Computed values

DFT-r2SCAN predicts that Cd3O2Cl2(010) (P2_1/c) (10.1 Å thick film) has an electron affinity of 4.56 eV.
vdW-DF3-opt1 predicts that CsRb2LaF6 (C2/m) (remark: doubtful) has a directional harmonic mean hole mass ⟨1/m_h*⟩⁻¹ of 3.466 m_0.
HSEsol predicts that the (11-20) surface of Sr3Bi2 (P-3m1) (5.6 Å film) has an electron affinity of 2.66 eV.
DFT-r2SCAN predicts that lead on the indium site (PbIn) (next to 6 Cu and 6 In) in CuIn (C2/m) (site fraction 1/15) has a lattice parameter a of 12.73 Å, a unit cell dimension b of 4.469 Å, a lattice parameter c of 7.439 Å, a mean distance between the dopant and its 12 nearest neighbours of 3.004 Å and a per-atom volume change ΔV/V_0 of 1.602 %.
LDA+SOC gives LiFeSn2O6 (R3) a magnetization M of 0.50 Bohr magnetons per atom.
DFT (LDA) gives δ-Pd2Al3(11-20) (6.3 Å thick film) (remark: doubtful: the k-mesh, or the interpolation on it, may be too coarse) a near-Fermi-level density of states (DOS, window half-width ≈ 0.2 eV) of 0.475 states/eV per atom.
rMS-RPBEl gives Ca2Pd3Zn (R-3m) a near-Fermi-level density of states (DOS, window half-width ≈ 0.4 eV) of 0.349 states/eV per atom.
PET-OMAD-S (machine-learned potential) predicts that CuAsSe (Pnma) has a formation energy of -0.10 eV/atom.
HISS gives NbCoGe(110) (F-43m) (14.0 Å thick film) (remark: doubtful: it includes the strain energy of another functional's geometry) a surface energy of 2.89 J m-2.
r2SCAN+rVV10 predicts that β-tungsten monoboride(100) (4.7 Å thick film) has a theoretical electronic band gap of 0.00 eV. As measured, bulk WB (β, orthorhombic Bf CrB-type, Cmcm) has a band gap of 0 eV (metallic, no gap).
DFT-HSE06 gives neutral copper on the platinum site (CuPt) in PtCu2Al (I-4m2) (32-atom supercell, referenced to the pure elements) (remark: doubtful: it includes the strain energy of another functional's geometry) a ΔE_f of 1.49 eV.
DFT-PBEsol predicts that indium on the lead site (InPb) (site 2 of 2) in Pb2TiSnO6 (R3) (site fraction 1/8) (remark: doubtful: it relaxed to a cell whose proportions differ from the given one's by over 8%) has a substitution energy of 1.01 eV.